First-principles data

Q: What does DFT-PBEsol give for the band of the rock of CH3 bonded to C (mixed with the C-C stretch of CH3 bonded to C; one mode per cell) at the reacting site after the step EtSH → SEt* + H* (EtSH dissociates at a bond to H) on clean Cu(111) surface (0.9 nm² cell) (remark: not checked against measurements; the product may have lower forms)?
A: The IR intensity per cell with the field normal to the surface is 2.7 km/mol.

Q: What does HSE06 on r2SCAN geometries give for an O atom (neighbours Ga at 1.80 Å (which has 3 O), Ga at 1.81 Å (4 O); 3.23 Å from the defect) at an O vacancy holding one H (charge 0; as H on metal; the missing O was bonded to 2 In, 1 Ga and 1 Zn; nearest metals In at 2.0 Å, Zn at 2.2 Å, Ga at 2.4 Å, In at 2.9 Å and Ga at 3.5 Å) in amorphous In-Ga-Zn oxide (In:Ga:Zn = 2:3:1) (remark: a learned potential made the glass; it may ionize in a larger cell; this form is never the stable one in HSE06)?
A: The site-projected s spin magnetisation (PAW sphere) is 0.003 electrons and the p spin population ρ<sub>p</sub> inside the atom's PAW sphere is 0.046 electrons.

Task: estimate the rev-vdW-DF2 result for the band of the antisymmetric C-H stretch of CH3 bonded to Ga (4 modes per cell) at the reacting site after the step Hf-O-H* + GaMe3 → Hf-O-GaMe2* + CH4 (earlier: HfCl4 binds at O-H and loses Cl as HCl, then H2O replaces the grafted group's Cl with OH, releasing HCl (three times)) on hydroxylated (101) face of α-cristobalite SiO<sub>2</sub> with 4.9 OH nm⁻² present as single silanols (1.6 nm² cell) (remark: the product may have lower forms).
Answer: average interatomic distance in the bonds that stretch 1.101 Å

Q: What does RPBE//r2SCAN+rVV10 give for the etch step (*Ge)2(*SiH)Ge• + Cl2(g) → (*Ge)2(*SiH)GeCl + Cl(g) (the dangling bond taking Cl from Cl2) on (2×1) Si<sub>0.5</sub>Ge<sub>0.5</sub>(100) with one hydrogen atom chemisorbed on each atom of the surface dimers (1.22 nm² cell) (remark: r2SCAN+rVV10 missed its lab check on barriers; no saddle was found; one random arrangement of the alloy; other bonds change too; semilocal DFT tends to lower or remove radicals' barriers; the barrier from the intact adsorbed state is unknown)?
A: The largest forward energy span between any two states of the reaction profile, including desorption is 1.32 eV.

Task: estimate the RPBE//rev-vdW-DF2 result for the splitting of surface-bound SiH<sub>3</sub>Cl into adsorbed SiH<sub>2</sub>Cl and one hydrogen adatom on the silicon-terminated (10-12) face of TaSi<sub>2</sub> precovered with 7.9 bromine atoms per square nanometer (1.53 nm² cell) (remark: the surface itself rearranges; the layer rearranges into a higher form than its reference, and a lower one may exist; an adsorbed state may be short-lived; the layer has a lower arrangement that the search missed; may include a further rebuilding of the surface).
Answer: reverse activation barrier from the separately adsorbed products 0.91 eV

Q: What does PBEsol on HSE06 geometries give for the O<sub>As</sub>-Te<sub>As</sub> associate in GaAs (charge +1, spin 1/2, about C1 symmetry, nucleus: Ga with 1 O at 1.97 Å, 2 As at 2.44 to 2.48 Å and 1 Te at 2.74 Å, 3.84 Å from the atom with the most spin) (remark: this charge is never the stable one)?
A: The site spin magnetisation (Voronoi-cell integration) is 0.041 electrons.

Task: estimate the r2SCAN with semicore states result for an O atom (bonded to 3 Ga at 1.84 to 1.95 Å) in amorphous Ga-Zn-O with Ga:Zn = 5:1 (defect-free, quenched sample 6) (remark: such values missed their lab check; a learned potential made the glass).
Answer: nuclear quadrupole coupling constant C_Q of ¹⁷O 5.59 MHz

Q: What does B3LYP-D4/C-PCM give for the third transition state in the aqueous cleavage of the Si-C bond of SiF3-CH2Cl (a cluster model of a low-k film, as made or after a plasma) by HF2⁻ (3 further explicit waters, etchant at 1 mol/L, associative path; at this point: Si-C breaks and 2 H transfers)?
A: The Si–C(leaving group) distance is 2.384 Å and the imaginary frequency magnitude is 1113 cm^-1.